## Hf2TiSe6 (P-31m), nanosheet, thickness of 4 layers
rVV10 results
ionisation energy: 5.51 eV

## Ca2CdAsBi(1 0 0) (Cmc21), d_slab = 4.5 Å
DFT-HSE06 results
ionisation energy: 3.99 eV